Relaxed structures from a DFT study of an adatom of Ga on free-standing monolayer 2H-MoTe2

They can include metastable forms and reference structures, such as a clean host or a free molecule. Learned potentials proposed many of the starting structures, and made any amorphous part.

A slab (GaMo36Te72, charge -2, net moment 1 μB), relaxed in HSE06:
109
Lattice="21.0747 0 0 -10.5374 18.2512 0 0 0 20" pbc="T T F"
Te 17.46 2.077 7.186
Te 3.571 1.977 7.269
Te 7.043 2.018 7.296
Te 10.53 2.021 7.29
Te 14.019 2.033 7.309
Te 1.74 5.041 7.346
Te 5.265 5.047 7.312
Te -1.763 5.079 7.336
Te 8.777 5.072 7.292
Te 12.279 5.078 7.285
Te 15.786 5.087 7.303
Te -3.506 8.121 7.289
Te 0.001 8.142 7.266
Te 3.508 8.106 7.298
Te 7.021 8.119 7.303
Te 10.536 8.12 7.29
Te 14.055 8.12 7.294
Te 12.312 11.148 7.296
Te -5.253 11.151 7.285
Te -1.754 11.155 7.295
Te 1.76 11.154 7.299
Te 5.274 11.167 7.294
Te 8.8 11.18 7.316
Te -7.004 14.184 7.322
Te -3.503 14.187 7.289
Te -0.006 14.188 7.29
Te 3.484 14.183 7.273
Te 10.609 14.182 7.264
Te -8.735 17.215 7.3
Te -5.246 17.225 7.319
Te -1.751 17.223 7.286
Te 1.737 17.223 7.289
Te 5.222 17.233 7.307
Te 7.04 14.241 7.351
Te -0.034 2.036 7.453
Te 8.744 17.287 7.464
Mo 17.359 0.22 9.109
Mo 1.948 2.978 9.116
Mo 5.293 2.998 9.097
Mo 8.786 3.042 9.079
Mo 19.033 3.032 9.109
Mo 12.259 3.058 9.077
Mo 15.776 3.059 9.092
Mo 3.527 6.091 9.088
Mo 7.028 6.079 9.08
Mo 10.531 6.092 9.076
Mo 14.023 6.098 9.077
Mo 17.532 6.124 9.085
Mo -0.005 6.191 9.095
Mo -5.255 9.14 9.078
Mo -1.746 9.134 9.081
Mo 1.746 9.129 9.082
Mo 5.259 9.139 9.08
Mo 8.792 9.131 9.08
Mo 12.296 9.125 9.079
Mo -6.999 12.137 9.086
Mo -3.509 12.169 9.081
Mo -0.003 12.169 9.079
Mo 3.51 12.175 9.082
Mo 7.02 12.163 9.088
Mo 10.592 12.182 9.097
Mo 8.936 15.086 9.115
Mo -8.757 15.187 9.116
Mo -5.234 15.191 9.094
Mo -1.757 15.199 9.08
Mo 1.74 15.191 9.081
Mo 5.169 15.19 9.095
Mo -6.984 18.243 9.116
Mo -3.477 18.244 9.086
Mo -0.013 18.237 9.077
Mo 3.452 18.245 9.085
Mo -10.361 18.158 9.163
Te -0.044 2.109 10.781
Te 7.02 14.214 10.847
Te 8.679 17.258 10.764
Te 7.06 2.018 10.877
Te 10.531 2.021 10.864
Te 14.004 2.036 10.859
Te -1.777 5.107 10.858
Te 1.754 5.072 10.852
Te 5.275 5.059 10.863
Te 8.782 5.073 10.863
Te 12.278 5.079 10.866
Te 15.777 5.099 10.865
Te -3.51 8.128 10.872
Te 3.511 8.115 10.867
Te 7.022 8.119 10.856
Te 10.537 8.115 10.865
Te 14.055 8.118 10.86
Te 0 8.157 10.906
Te -5.248 11.144 10.876
Te 12.319 11.132 10.877
Te -1.753 11.156 10.865
Te 1.758 11.155 10.863
Te 5.268 11.16 10.871
Te 8.794 11.165 10.859
Te -6.983 14.158 10.873
Te -3.491 14.181 10.88
Te -0.007 14.187 10.869
Te 3.471 14.177 10.899
Te -5.212 17.219 10.876
Te -1.741 17.221 10.874
Te 1.728 17.223 10.872
Te 5.191 17.23 10.886
Te 3.599 1.989 10.957
Te 17.433 2.093 11.027
Te 10.612 14.152 10.96
Te -8.654 17.167 10.981
Ga 20.907 0.078 12.814

A slab (GaMo36Te72, charge -2, net moment 1 μB), relaxed in HSE06:
109
Lattice="21.0747 0 0 -10.5374 18.2512 0 0 0 20" pbc="T T F"
Te 17.474 2.077 7.164
Te 3.569 1.985 7.263
Te 7.039 2.019 7.312
Te 10.538 2.018 7.301
Te 14.033 2.037 7.31
Te 5.263 5.051 7.314
Te 8.777 5.068 7.296
Te 12.281 5.075 7.292
Te 15.788 5.076 7.312
Te -3.508 8.118 7.299
Te 3.498 8.109 7.301
Te 7.015 8.115 7.312
Te 10.535 8.113 7.295
Te 14.056 8.113 7.301
Te -0.007 8.159 7.256
Te 12.307 11.143 7.312
Te -5.262 11.152 7.294
Te -1.764 11.16 7.301
Te 1.749 11.155 7.307
Te 5.262 11.165 7.301
Te 8.792 11.165 7.313
Te -7.014 14.189 7.322
Te -3.514 14.194 7.302
Te -0.012 14.196 7.301
Te 3.465 14.173 7.253
Te 10.602 14.164 7.261
Te -5.261 17.229 7.322
Te -1.753 17.229 7.294
Te 1.752 17.227 7.299
Te -0.033 2.068 7.433
Te 1.735 5.046 7.365
Te -1.757 5.065 7.371
Te 7.034 14.226 7.368
Te -8.795 17.242 7.374
Te 5.274 17.238 7.373
Te 8.73 17.243 7.432
Mo 3.563 0.023 9.121
Mo 13.997 0.019 9.093
Mo 17.482 0.28 9.12
Mo 1.945 2.96 9.122
Mo 5.279 3.01 9.103
Mo 8.792 3.043 9.086
Mo 15.803 3.04 9.102
Mo 19.033 2.975 9.12
Mo 12.275 3.058 9.085
Mo 3.533 6.098 9.093
Mo 7.028 6.072 9.086
Mo 10.529 6.087 9.083
Mo 14.024 6.089 9.086
Mo 17.519 6.119 9.093
Mo -0.004 6.234 9.102
Mo -5.26 9.138 9.086
Mo -1.746 9.139 9.088
Mo 1.734 9.129 9.088
Mo 5.246 9.137 9.085
Mo 8.791 9.127 9.086
Mo 12.296 9.112 9.086
Mo -7.001 12.15 9.095
Mo 7.021 12.139 9.093
Mo -3.518 12.17 9.088
Mo -0.014 12.173 9.086
Mo 3.497 12.182 9.088
Mo 10.568 12.172 9.103
Mo 5.13 15.133 9.101
Mo 8.951 15.085 9.122
Mo 12.298 15.148 9.121
Mo -5.254 15.199 9.102
Mo -1.763 15.21 9.088
Mo 1.748 15.19 9.088
Mo -3.487 18.237 9.094
Mo -0.008 18.234 9.085
Mo -10.517 18.238 9.167
Te -0.037 2.143 10.825
Te -1.77 5.095 10.84
Te 1.75 5.077 10.845
Te 7.014 14.197 10.842
Te 5.241 17.234 10.837
Te 8.663 17.208 10.825
Te 7.055 2.021 10.876
Te 10.539 2.019 10.869
Te 14.017 2.039 10.875
Te 5.273 5.065 10.873
Te 8.781 5.07 10.872
Te 12.278 5.077 10.875
Te 15.779 5.089 10.874
Te -3.511 8.126 10.878
Te 3.502 8.118 10.875
Te 7.016 8.115 10.857
Te 10.535 8.109 10.872
Te 14.056 8.112 10.869
Te -0.007 8.174 10.93
Te -5.256 11.145 10.884
Te 8.786 11.15 10.873
Te 12.313 11.128 10.875
Te -1.762 11.161 10.873
Te 1.747 11.157 10.866
Te 5.256 11.158 10.875
Te -6.995 14.166 10.889
Te -3.502 14.187 10.883
Te -0.012 14.194 10.873
Te 3.452 14.166 10.931
Te -8.726 17.203 10.906
Te -5.23 17.223 10.888
Te -1.744 17.227 10.884
Te 1.744 17.226 10.877
Te 3.599 1.998 10.974
Te 10.606 14.131 10.976
Te 17.449 2.092 11.072
Ga 20.942 0.076 12.836

A slab (GaMo36Te72, charge +1), relaxed in rev-vdW-DF2:
109
Lattice="21.2289 0 0 -10.6145 18.3848 0 0 0 20" pbc="T T F"
Te 3.546 2.046 7.123
Te 7.08 2.046 7.117
Te 10.616 2.044 7.11
Te 14.152 2.046 7.118
Te 17.684 2.047 7.123
Te -1.776 5.099 7.127
Te 1.774 5.098 7.127
Te 5.312 5.105 7.117
Te 8.848 5.109 7.108
Te 12.381 5.109 7.108
Te 15.916 5.107 7.118
Te -3.541 8.17 7.112
Te 0 8.159 7.122
Te 3.541 8.168 7.112
Te 7.079 8.172 7.109
Te 10.614 8.172 7.107
Te 14.15 8.172 7.11
Te -5.308 11.235 7.112
Te -1.77 11.232 7.115
Te 1.77 11.231 7.114
Te 5.308 11.234 7.112
Te 8.848 11.235 7.117
Te 12.382 11.236 7.119
Te -7.081 14.3 7.126
Te -3.543 14.303 7.122
Te 0.001 14.299 7.114
Te 3.545 14.303 7.12
Te 7.086 14.3 7.127
Te 10.616 14.294 7.122
Te -5.308 17.372 7.127
Te -1.766 17.365 7.111
Te 1.771 17.364 7.112
Te 5.312 17.37 7.128
Te 0 2.031 7.173
Te -8.854 17.37 7.173
Te 8.856 17.37 7.172
Mo 3.558 0.027 8.95
Mo 7.087 0.003 8.929
Mo 10.617 0.002 8.923
Mo 14.147 0.003 8.929
Mo 1.801 3.064 8.95
Mo 5.313 3.066 8.936
Mo 8.85 3.069 8.922
Mo 12.381 3.07 8.922
Mo 15.917 3.067 8.937
Mo 19.427 3.065 8.95
Mo 0 6.113 8.936
Mo 3.545 6.131 8.93
Mo 7.083 6.13 8.922
Mo 10.615 6.131 8.92
Mo 14.145 6.131 8.923
Mo 17.683 6.133 8.93
Mo -1.772 9.187 8.926
Mo 1.773 9.186 8.926
Mo 5.31 9.191 8.922
Mo 8.848 9.19 8.922
Mo 12.38 9.19 8.923
Mo 15.919 9.192 8.923
Mo 7.075 12.249 8.929
Mo -7.073 12.251 8.929
Mo -3.541 12.254 8.926
Mo 0.001 12.254 8.924
Mo 3.541 12.254 8.925
Mo 10.614 12.256 8.936
Mo -5.315 15.328 8.936
Mo -1.767 15.325 8.925
Mo 1.77 15.324 8.925
Mo 5.316 15.326 8.936
Mo 8.862 15.294 8.95
Mo 12.372 15.292 8.95
Mo -0.001 -0.001 9.002
Mo 17.675 0.027 8.95
Te 7.093 2.048 10.739
Te 10.616 2.045 10.734
Te 14.138 2.048 10.739
Te -1.786 5.124 10.748
Te 1.785 5.124 10.749
Te 5.321 5.116 10.739
Te 8.851 5.111 10.734
Te 12.378 5.111 10.734
Te 15.908 5.118 10.74
Te -3.544 8.176 10.739
Te 0 8.17 10.737
Te 3.544 8.175 10.738
Te 7.08 8.171 10.733
Te 10.614 8.169 10.734
Te 14.149 8.172 10.734
Te -5.304 11.229 10.739
Te -1.768 11.233 10.735
Te 1.769 11.232 10.735
Te 5.304 11.228 10.738
Te 8.842 11.223 10.739
Te 12.387 11.224 10.738
Te -7.064 14.279 10.749
Te -3.534 14.298 10.736
Te 0.001 14.297 10.735
Te 3.536 14.297 10.736
Te 7.068 14.278 10.747
Te -5.28 17.368 10.748
Te -1.758 17.364 10.738
Te 1.763 17.363 10.738
Te 5.284 17.366 10.747
Te 0 2.104 10.751
Te 3.569 2.059 10.77
Te 17.661 2.06 10.771
Te 10.616 14.268 10.771
Te -8.79 17.333 10.75
Te 8.792 17.333 10.754
Ga 0.004 0.002 12.893

A slab (GaMo36Te72, net moment 1 μB), relaxed in rev-vdW-DF2:
109
Lattice="21.2289 0 0 -10.6145 18.3848 0 0 0 20" pbc="T T F"
Te 0.008 2.047 7.146
Te 3.539 2.045 7.147
Te 7.076 2.045 7.136
Te 10.614 2.046 7.144
Te 14.145 2.051 7.14
Te 1.772 5.106 7.147
Te 5.309 5.108 7.134
Te 8.844 5.108 7.132
Te 12.381 5.108 7.143
Te -3.537 8.166 7.145
Te 0.002 8.172 7.138
Te 3.54 8.17 7.136
Te 7.076 8.169 7.132
Te 10.614 8.171 7.135
Te 14.153 8.173 7.136
Te -5.307 11.235 7.139
Te -1.768 11.235 7.139
Te 1.769 11.233 7.136
Te 5.309 11.233 7.145
Te 8.845 11.233 7.144
Te 12.385 11.235 7.136
Te -7.08 14.303 7.146
Te -3.538 14.3 7.139
Te 0.005 14.302 7.145
Te 7.079 14.289 7.141
Te -5.306 17.364 7.138
Te -1.771 17.364 7.136
Te 17.692 2.036 7.198
Te -1.764 5.102 7.156
Te 15.918 5.103 7.154
Te 3.545 14.297 7.151
Te 10.61 14.299 7.154
Te -8.846 17.37 7.156
Te 1.77 17.37 7.15
Te 5.314 17.368 7.2
Te 8.841 17.368 7.199
Mo 7.077 0.003 8.946
Mo 5.312 3.069 8.947
Mo 8.84 3.07 8.945
Mo 3.545 6.13 8.947
Mo 7.077 6.129 8.943
Mo 10.608 6.13 8.945
Mo -5.308 9.192 8.948
Mo -1.766 9.192 8.949
Mo 1.772 9.192 8.946
Mo 5.31 9.186 8.945
Mo 8.843 9.186 8.945
Mo 12.383 9.192 8.945
Mo -7.077 12.255 8.948
Mo -3.537 12.257 8.947
Mo 0.003 12.255 8.948
Mo -5.306 15.323 8.949
Mo -1.769 15.323 8.948
Mo 0.025 0.036 8.973
Mo 3.55 0 8.954
Mo 10.604 0 8.951
Mo 14.124 0.04 8.968
Mo 17.695 0.003 9.014
Mo -1.726 3.066 8.973
Mo 1.77 3.064 8.962
Mo 12.384 3.067 8.958
Mo 15.879 3.067 8.971
Mo -3.537 6.125 8.959
Mo 0.006 6.138 8.954
Mo 14.147 6.139 8.951
Mo 3.532 12.248 8.951
Mo 10.621 12.247 8.952
Mo 7.078 12.256 8.958
Mo -8.848 15.323 8.96
Mo 1.775 15.324 8.957
Mo 5.328 15.277 8.969
Mo 8.826 15.282 8.971
Te 3.553 2.047 10.76
Te 7.078 2.045 10.755
Te 10.601 2.047 10.756
Te 0.03 2.06 10.797
Te 14.122 2.061 10.795
Te 17.689 2.105 10.767
Te -1.754 5.126 10.767
Te 1.78 5.118 10.76
Te 5.313 5.11 10.756
Te 8.842 5.11 10.755
Te 12.374 5.119 10.757
Te 15.907 5.127 10.765
Te -3.538 8.177 10.758
Te 0.004 8.18 10.76
Te 3.541 8.171 10.755
Te 7.077 8.167 10.755
Te 10.613 8.17 10.754
Te 14.149 8.179 10.759
Te -5.305 11.236 10.756
Te -1.769 11.236 10.756
Te 1.765 11.229 10.759
Te 5.304 11.222 10.756
Te 8.85 11.221 10.757
Te 12.389 11.228 10.759
Te -7.071 14.297 10.759
Te -3.537 14.299 10.756
Te -0.003 14.298 10.756
Te 3.53 14.277 10.765
Te 7.077 14.264 10.795
Te 10.624 14.277 10.766
Te 5.253 17.333 10.755
Te 8.898 17.331 10.766
Te -8.821 17.366 10.768
Te -5.297 17.363 10.761
Te -1.777 17.363 10.759
Te 1.745 17.367 10.765
Ga 7.061 18.376 12.868

A slab (GaMo36Te72, charge -1), relaxed in r2SCAN+rVV10:
109
Lattice="21.2375 0 0 -10.6187 18.3922 0 0 0 20" pbc="T T F"
Te 17.637 2.079 7.215
Te 3.58 2.019 7.273
Te 7.091 2.037 7.297
Te 10.621 2.037 7.288
Te 14.15 2.051 7.302
Te -1.771 5.109 7.333
Te 1.766 5.097 7.327
Te 5.313 5.091 7.304
Te 8.851 5.106 7.289
Te 12.385 5.111 7.286
Te 15.918 5.113 7.302
Te -3.535 8.177 7.292
Te 0 8.187 7.279
Te 3.537 8.169 7.296
Te 7.08 8.174 7.293
Te 10.623 8.174 7.289
Te 14.166 8.176 7.288
Te -5.305 11.242 7.289
Te -1.772 11.242 7.293
Te 1.77 11.24 7.295
Te 5.313 11.244 7.296
Te 8.866 11.245 7.304
Te 12.401 11.233 7.297
Te -7.084 14.311 7.316
Te -3.544 14.308 7.294
Te -0.003 14.305 7.293
Te 3.528 14.299 7.279
Te 7.088 14.314 7.327
Te 10.661 14.282 7.273
Te -5.317 17.372 7.316
Te -1.769 17.366 7.289
Te 1.769 17.365 7.292
Te 5.309 17.372 7.332
Te -0.02 2.078 7.424
Te -8.889 17.394 7.372
Te 8.809 17.371 7.424
Mo 3.557 0.027 9.122
Mo 14.128 0.011 9.093
Mo 17.614 0.184 9.121
Mo 1.93 3.04 9.122
Mo 5.325 3.036 9.103
Mo 19.267 3.045 9.121
Mo 8.86 3.062 9.084
Mo 12.375 3.074 9.085
Mo 15.927 3.066 9.103
Mo 3.558 6.133 9.093
Mo 7.087 6.126 9.084
Mo 10.619 6.13 9.081
Mo 14.144 6.139 9.085
Mo 0.005 6.193 9.103
Mo 17.673 6.152 9.093
Mo -5.305 9.203 9.084
Mo -1.761 9.202 9.087
Mo 1.759 9.197 9.087
Mo 5.308 9.197 9.084
Mo 8.857 9.192 9.084
Mo 12.398 9.188 9.085
Mo 7.086 12.245 9.092
Mo -7.068 12.25 9.093
Mo -3.541 12.265 9.086
Mo -0.004 12.264 9.085
Mo 3.533 12.27 9.087
Mo 10.652 12.263 9.103
Mo 8.951 15.2 9.122
Mo -5.304 15.324 9.101
Mo -1.774 15.326 9.086
Mo 1.769 15.317 9.087
Mo 5.257 15.292 9.103
Mo 12.373 15.298 9.121
Mo -3.525 18.388 9.093
Mo -0.004 18.385 9.084
Mo 21.231 0.004 9.195
Te 7.109 2.038 10.888
Te 10.621 2.037 10.879
Te 14.132 2.053 10.883
Te -0.022 2.176 10.854
Te -1.786 5.141 10.877
Te 1.783 5.131 10.883
Te 5.324 5.105 10.881
Te 8.855 5.108 10.876
Te 12.382 5.113 10.88
Te 15.907 5.127 10.884
Te -3.539 8.186 10.883
Te 0 8.204 10.906
Te 3.541 8.178 10.878
Te 7.08 8.174 10.874
Te 10.623 8.17 10.876
Te 14.165 8.175 10.879
Te -5.299 11.234 10.885
Te -1.77 11.244 10.879
Te 1.768 11.241 10.877
Te 5.307 11.236 10.878
Te 8.859 11.229 10.88
Te 12.408 11.217 10.888
Te -7.061 14.284 10.892
Te -3.532 14.3 10.888
Te -0.004 14.303 10.879
Te 3.513 14.29 10.905
Te 7.067 14.283 10.882
Te -8.799 17.342 10.923
Te 8.722 17.323 10.854
Te -5.282 17.366 10.892
Te -1.76 17.364 10.885
Te 1.759 17.364 10.882
Te 5.273 17.368 10.877
Te 3.611 2.033 10.965
Te 17.61 2.094 11.023
Te 10.664 14.249 10.965
Ga 21.122 0.066 12.785

A slab (GaMo36Te72, charge -1), relaxed in rev-vdW-DF2:
109
Lattice="21.2289 0 0 -10.6145 18.3848 0 0 0 20" pbc="T T F"
Te 17.641 2.071 7.08
Te 1.784 5.114 7.249
Te 12.387 5.105 7.24
Te -3.532 8.16 7.243
Te -0.002 8.174 7.249
Te 1.763 11.239 7.249
Te 3.534 14.299 7.249
Te 7.078 14.283 7.249
Te 1.781 17.364 7.243
Te 3.535 2.04 7.258
Te 7.076 2.043 7.26
Te 10.626 2.037 7.264
Te 14.172 2.048 7.277
Te -1.752 5.053 7.336
Te 5.311 5.102 7.269
Te 8.854 5.103 7.255
Te 15.927 5.088 7.277
Te 3.533 8.177 7.261
Te 7.079 8.17 7.251
Te 10.622 8.166 7.255
Te 14.163 8.164 7.264
Te -5.308 11.236 7.257
Te -1.775 11.232 7.265
Te 5.3 11.237 7.261
Te 8.852 11.235 7.269
Te 12.383 11.235 7.259
Te -7.093 14.308 7.279
Te -3.55 14.306 7.259
Te -0.001 14.306 7.264
Te 10.615 14.303 7.258
Te -8.892 17.39 7.308
Te -5.324 17.374 7.279
Te -1.77 17.364 7.256
Te 5.362 17.376 7.335
Te -0.032 2.066 7.352
Te 8.809 17.379 7.352
Mo 3.529 0.025 9.093
Mo 7.084 0.006 9.071
Mo 14.123 0.005 9.071
Mo 21.224 0.003 9.15
Mo 17.698 0.279 9.093
Mo 19.222 2.918 9.094
Mo 5.306 3.047 9.078
Mo 16.008 3.015 9.084
Mo 1.852 3.115 9.089
Mo 8.848 3.061 9.065
Mo 12.385 3.089 9.067
Mo 3.541 6.137 9.07
Mo 7.09 6.131 9.064
Mo 10.628 6.12 9.063
Mo 14.132 6.114 9.067
Mo 0.075 6.167 9.078
Mo 17.672 6.151 9.072
Mo -5.287 9.192 9.065
Mo -1.777 9.179 9.067
Mo 1.754 9.208 9.066
Mo 5.311 9.19 9.063
Mo 8.85 9.179 9.064
Mo 12.387 9.192 9.065
Mo 7.07 12.25 9.069
Mo 14.151 12.247 9.071
Mo -3.547 12.265 9.066
Mo 0.001 12.256 9.064
Mo 3.517 12.261 9.066
Mo 10.629 12.266 9.078
Mo 5.31 15.237 9.078
Mo 8.843 15.223 9.089
Mo -5.314 15.325 9.079
Mo -1.781 15.324 9.066
Mo 1.776 15.334 9.067
Mo 12.357 15.316 9.093
Mo 0.011 18.368 9.065
Te -1.763 5.079 10.824
Te 5.334 17.372 10.824
Te 7.088 2.045 10.882
Te 10.624 2.037 10.866
Te 14.157 2.047 10.872
Te -0.027 2.147 10.864
Te 3.557 2.054 10.92
Te 1.798 5.138 10.908
Te 5.319 5.113 10.87
Te 8.855 5.105 10.871
Te 12.384 5.107 10.891
Te 15.92 5.101 10.872
Te -3.535 8.167 10.891
Te -0.001 8.187 10.891
Te 3.537 8.184 10.87
Te 7.079 8.17 10.874
Te 10.621 8.164 10.871
Te 14.163 8.165 10.866
Te -5.304 11.231 10.878
Te -1.773 11.234 10.867
Te 1.762 11.24 10.881
Te 5.296 11.23 10.87
Te 8.846 11.223 10.87
Te 12.388 11.224 10.882
Te -7.077 14.287 10.882
Te -3.54 14.3 10.882
Te -0.001 14.303 10.867
Te 3.524 14.293 10.891
Te 7.064 14.259 10.907
Te 10.614 14.278 10.921
Te -8.822 17.35 10.917
Te 8.742 17.334 10.864
Te -5.296 17.37 10.882
Te -1.763 17.363 10.877
Te 1.774 17.362 10.891
Te 17.627 2.079 11.112
Ga 21.067 0.093 12.92

A slab (GaMo36Te72, charge -2, net moment 1 μB), relaxed in rev-vdW-DF2:
109
Lattice="21.2289 0 0 -10.6145 18.3848 0 0 0 20" pbc="T T F"
Te 17.636 2.075 7.107
Te 3.544 2.036 7.288
Te 7.08 2.039 7.304
Te 10.63 2.031 7.301
Te 14.176 2.043 7.32
Te 1.788 5.118 7.299
Te 5.315 5.094 7.316
Te 8.858 5.098 7.303
Te 12.398 5.099 7.289
Te 15.933 5.087 7.32
Te -3.528 8.159 7.291
Te 0.002 8.183 7.28
Te 3.535 8.176 7.307
Te 7.081 8.168 7.291
Te 10.628 8.165 7.303
Te 14.171 8.164 7.3
Te -5.307 11.236 7.303
Te -1.777 11.233 7.312
Te 1.762 11.239 7.298
Te 5.302 11.236 7.307
Te 8.86 11.234 7.316
Te 12.388 11.234 7.304
Te -7.096 14.312 7.328
Te -3.553 14.308 7.3
Te -0.002 14.307 7.312
Te 3.528 14.291 7.279
Te 7.077 14.278 7.299
Te 10.624 14.297 7.287
Te -5.328 17.374 7.328
Te -1.77 17.363 7.303
Te 1.785 17.36 7.291
Te -0.036 2.087 7.421
Te -1.737 5.061 7.386
Te -8.9 17.395 7.362
Te 5.364 17.359 7.387
Te 8.789 17.372 7.421
Mo 3.527 0.04 9.139
Mo 7.084 0.006 9.115
Mo 14.126 0.001 9.115
Mo 17.67 0.31 9.139
Mo 19.181 2.93 9.139
Mo 5.305 3.032 9.122
Mo 8.858 3.05 9.108
Mo 16.017 3.009 9.126
Mo 1.894 3.11 9.134
Mo 12.383 3.074 9.108
Mo 3.549 6.136 9.113
Mo 7.093 6.135 9.106
Mo 10.634 6.117 9.104
Mo 14.143 6.124 9.108
Mo -3.551 6.151 9.115
Mo 0.085 6.2 9.123
Mo -5.291 9.19 9.108
Mo -1.762 9.176 9.111
Mo 1.747 9.205 9.109
Mo 5.318 9.186 9.105
Mo 8.848 9.175 9.106
Mo 12.403 9.189 9.108
Mo 7.076 12.243 9.112
Mo 14.152 12.248 9.115
Mo -3.548 12.273 9.111
Mo -0.002 12.258 9.108
Mo 3.516 12.27 9.109
Mo 10.641 12.275 9.122
Mo 5.286 15.21 9.123
Mo 8.87 15.19 9.134
Mo -5.31 15.322 9.124
Mo -1.789 15.321 9.111
Mo 1.786 15.323 9.11
Mo 12.343 15.31 9.139
Mo 0.011 18.371 9.108
Mo 21.218 0.006 9.2
Te 7.094 2.042 10.924
Te 10.629 2.032 10.914
Te 14.16 2.043 10.913
Te -0.032 2.177 10.883
Te -1.749 5.09 10.864
Te 1.805 5.145 10.947
Te 5.325 5.107 10.909
Te 8.859 5.1 10.908
Te 12.394 5.101 10.924
Te 15.925 5.1 10.912
Te -3.531 8.167 10.93
Te 0.003 8.197 10.949
Te 3.54 8.183 10.909
Te 7.081 8.168 10.919
Te 10.627 8.162 10.907
Te 14.169 8.164 10.914
Te -5.302 11.23 10.919
Te -1.775 11.234 10.907
Te 1.762 11.239 10.919
Te 5.298 11.228 10.909
Te 8.854 11.22 10.909
Te 12.393 11.22 10.924
Te -7.078 14.288 10.923
Te -3.542 14.301 10.931
Te -0.002 14.305 10.907
Te 3.517 14.284 10.949
Te 7.061 14.25 10.946
Te 8.713 17.324 10.883
Te -5.298 17.371 10.923
Te -1.762 17.362 10.919
Te 1.777 17.359 10.929
Te 5.333 17.355 10.863
Te 3.568 2.051 10.983
Te 10.623 14.269 10.984
Te -8.822 17.35 10.959
Te 17.616 2.086 11.175
Ga 21.053 0.101 12.893
